PBE+D3 predicts that a two-dimensional (2D) nanosheet of gallium(II) sulfide (GaS) (bilayer, 0° twist, S at the hollow site) has a calculated energy band gap of 2.12 eV.